DFT results

DFT (r2SCAN) run on ScTaFeRu in F-43m finished: lightness (L*) = 78, a* value = -2, b* value = -1, CIE 1976 a,b chroma = 2
DFT (r2SCAN) run on CeRh3B in Pm-3m finished: lightness (L*) = 78, a* value = 6, b* value = -5, CIE 1976 a,b chroma = 8
DFT (r2SCAN) run on Sr2Al3 in Fdd2 finished: lightness (L*) = 82, a* value = -1, b* value = 6, CIE 1976 a,b chroma = 6
DFT (r2SCAN) run on SrAgGa2 in Cmcm finished: lightness (L*) = 81, a* value = 1, b* value = 3, CIE 1976 a,b chroma = 3
DFT (r2SCAN) run on hcp Lu finished: lightness (L*) = 77, a* value = -2, b* value = -3, CIE 1976 a,b chroma = 4
DFT (r2SCAN) run on Ta4ZnGa in P4/mcc finished: lightness (L*) = 78, a* value = -2, b* value = 2, CIE 1976 a,b chroma = 3
DFT (r2SCAN) run on Mg3RhPd in Cmcm finished: lightness (L*) = 81, a* value = -1, b* value = 7, CIE 1976 a,b chroma = 7
DFT (r2SCAN) run on Sr2Au4Zn5 in Fmmm finished: lightness (L*) = 82, a* value = 2, b* value = 1, CIE 1976 a,b chroma = 2
r2SCAN+rVV10 run on Na2PdBr5 in Cmcm finished: lightness (L*) = 57, a* value = 6, b* value = 16, CIE 1976 a,b chroma = 17
DFT (r2SCAN) run on YbNi4As2 in P42/mnm finished: lightness (L*) = 77, a* value = -2, b* value = 8, CIE 1976 a,b chroma = 8
DFT (r2SCAN) run on Y5Ru4Cu in P4/mmm finished: lightness (L*) = 76, a* value = -5, b* value = 13, CIE 1976 a,b chroma = 14
r2SCAN+rVV10 run on Lu6MoSb2 in P-62m finished: lightness (L*) = 77, a* value = -2, b* value = 8, CIE 1976 a,b chroma = 9
DFT (r2SCAN) run on Pd5InBi in P4/mmm finished: lightness (L*) = 85, a* value = 1, b* value = 6, CIE 1976 a,b chroma = 6
DFT (r2SCAN) run on ScNiZn11 in C2/m finished: lightness (L*) = 79, a* value = 2, b* value = -4, CIE 1976 a,b chroma = 4
r2SCAN+rVV10 run on Ca3Y3ScSe8 in R-3m finished: lightness (L*) = 44, a* value = -1, b* value = -10, CIE 1976 a,b chroma = 10
r2SCAN+rVV10 run on Na6AgBr8 in Fm-3m finished: lightness (L*) = 27, a* value = 8, b* value = -9, CIE 1976 a,b chroma = 12
DFT (r2SCAN) run on PtCu4Au4 in I4/mmm finished: lightness (L*) = 83, a* value = 1, b* value = 7, CIE 1976 a,b chroma = 7
DFT (r2SCAN) run on BaAuSn4 in Cmcm finished: lightness (L*) = 84, a* value = -2, b* value = 0.00, CIE 1976 a,b chroma = 2
DFT (r2SCAN) run on Mg13Rh in C2/m finished: lightness (L*) = 92, a* value = 0.00, b* value = 0.00, CIE 1976 a,b chroma = 0.00
DFT (r2SCAN) run on dhcp Au finished: lightness (L*) = 81, a* value = 16, b* value = 7, CIE 1976 a,b chroma = 17
DFT (r2SCAN) run on Sc8P3Te3S in R-3m finished: lightness (L*) = 64, a* value = 1, b* value = 1, CIE 1976 a,b chroma = 1
DFT (r2SCAN) run on ErIr3B2 in P6/mmm finished: lightness (L*) = 80, a* value = -4, b* value = 9, CIE 1976 a,b chroma = 10
DFT (r2SCAN) run on BaCuAs2 in Fmm2 finished: lightness (L*) = 65, a* value = 5, b* value = 1, CIE 1976 a,b chroma = 5
DFT (r2SCAN) run on Pd8CuSi2 in C2/m finished: lightness (L*) = 80, a* value = 1, b* value = 4, CIE 1976 a,b chroma = 4
DFT (r2SCAN) run on Rh3PtSn4 in Pm finished: lightness (L*) = 79, a* value = 0.00, b* value = 6, CIE 1976 a,b chroma = 6
DFT (r2SCAN) run on Ni2VGa in P4/mmm finished: lightness (L*) = 78, a* value = -1, b* value = 2, CIE 1976 a,b chroma = 2
DFT (r2SCAN) run on AgPd3S4 in P42/m finished: lightness (L*) = 70, a* value = 2, b* value = -1, CIE 1976 a,b chroma = 2
DFT (r2SCAN) run on SrPt2AlGe in P4/nmm finished: lightness (L*) = 80, a* value = 2, b* value = 15, CIE 1976 a,b chroma = 15
DFT (r2SCAN) run on Zr3AuS in Cmcm finished: lightness (L*) = 78, a* value = 1, b* value = 4, CIE 1976 a,b chroma = 4
DFT (r2SCAN) run on SrRh3Si2 in P6/mmm finished: lightness (L*) = 83, a* value = -5, b* value = 9, CIE 1976 a,b chroma = 10
DFT (r2SCAN) run on Mg5IrAg4 in P4/mmm finished: lightness (L*) = 87, a* value = -2, b* value = -1, CIE 1976 a,b chroma = 2
r2SCAN+rVV10 run on RbZr2Se6 in Immm finished: lightness (L*) = 66, a* value = 1, b* value = 13, CIE 1976 a,b chroma = 13